Computed values

r²SCAN+rVV10 predicts that a neutral O vacancy (site 1 of 3) in Ni2P2O7 [C2/m] (33-atom cell) (remark: not the ground state) has a M_tot per cell of 12 μB and a maximum spin magnetic moment on a single atom of 1.736 μB.
r²SCAN+SOC gives the (100) face of NbSbSi [P4/nmm, #129] (film thickness 7.3 Å) a WF of 4.34 eV.
r²SCAN+SOC predicts that the Mg_La^0 defect in magnesium lanthanum oxide MgLa3O [Pm-3m, #221] (relative to the pure elements, supercell of 40 atoms) (remark: doubtful: it includes the strain energy of another functional's geometry) has a formation energy of 0.98 eV.
PET-OMat-S (machine-learned potential) predicts that the silver mercury aluminum sulfide AgHg2AlS4 [I-42m, #121] has a lowest q = 0 optical phonon frequency ν_opt (minus sign if imaginary) of 29.38 cm-1.
MACE-MPA-0 (machine-learned potential) predicts that Ni substituting for Pd (next to 2 Ga, 2 In and 7 Pd) in Pd8InGa2 [Immm] (1 in 24) has a substitution energy of 0.68 eV.
MS-PBEl gives the scandium zirconium sulfide ScZr3S [Pm-3m, #221] a calculated energy band gap of 0.00 eV.
r²SCAN+SOC predicts that C substituting for S in TiS [P63/mmc] (1 in 18) has a substitution energy of 2.48 eV.
DFT-r2SCAN gives Na2CdGeO4 [I-4] a volume of 14.5 Å³ per atom.
DFT-r2SCAN gives the (010) face of scandium cobalt sulfide Sc7Co2S2 [Imm2, #44] (film thickness 20.3 Å) a WF of 3.83 eV.
WC predicts that the V_Pt^0 defect (site 1 of 3) in Pt-Cu compound Pt5Cu3 [R-3m, #166] (supercell of 32 atoms) has an electronic density of states near the Fermi level (within about 0.4 eV) of 0.809 states/eV per atom.
DFT (LDA) predicts that Li substituting for Ag (6-fold site) in Zr3Ag3S8 [R-3m] (1 in 6) has an electronic density of states near the Fermi level (within about 0.4 eV) of 0.225 states/eV per atom.
PET-MAD-S 1.6 (machine-learned potential) gives Zn5SeTe4 [I-4m2] a volume of 27.3 Å³ per atom.
DFT-PBEsol gives the Se_Hg^0 defect (site 3 of 3) in cadmium mercury zinc selenide Cd2Hg3ZnSe6 [P3m1, #156] (relative to the pure elements, supercell of 36 atoms) a formation energy of 1.58 eV.
DFT-PBEsol gives the (11-20) surface of IrCo3Ni [R3m] (7.7 Å film) a WF of 4.62 eV.
DFT-r2SCAN gives the Y_Sc defect (site 1 of 4) in Sc-Zr-In compound Sc9ZrIn2 [P4/mmm, #123] (on 1 of 18 sublattice sites) an a of 4.537 Å, a unit cell dimension c of 13.92 Å, a mean distance between the dopant and its 12 nearest neighbours of 3.261 Å and a change in average atomic volume of 1.286 %.
rMS-RPBEl predicts that the Cu-Sn compound Cu3Sn [P63/mmc, #194] has an electronic density of states near the Fermi level (within about 0.4 eV) of 0.258 states/eV per atom.
PET-OMat-S (machine-learned potential) gives the (110) face of Y-Cu-Ga compound Y2Cu2Ga [Cmmm, #65] (film thickness 7.7 Å) a surface energy γ of 1.18 J m⁻².
DFT-HSE06 gives BaSeAsPO8 [Cm] a calculated energy band gap of 3.80 eV.
DFT-r2SCAN predicts that the Be_Bi defect in rhombohedral Bi (on 1 of 32 sublattice sites) (remark: doubtful) has a substitution energy of 1.73 eV.
DFT-HSE06 predicts that the (11-20) surface of Sn2GeSe3 [P3m1] (4.1 Å film) has an electron affinity of 3.54 eV.
DFT (LDA) predicts that the (10-11) surface of MnFe6Ge6 [P6/mmm] (11.3 Å film) (remark: doubtful: it includes the strain energy of another functional's geometry) has a surface energy γ of 1.88 J m⁻².
DFT-HSE06 predicts that the (100) face of Hf-Pt-Ni-Zn compound HfPtNiZn [I-4m2, #119] (film thickness 9.9 Å) (remark: doubtful: it includes the strain energy of another functional's geometry) has a surface energy γ of 1.93 J m⁻².
optPBE-vdW gives the yttrium lutetium silicide Y3LuSi4 [Cm, #8] a volume of 21.5 Å³ per atom.
EV93 gives the (010) face of zirconium nickel silicide Zr2NiSi2 [C2/m, #12] (film thickness 5.8 Å) an electronic density of states near the Fermi level (within about 0.2 eV) of 0.875 states/eV per atom.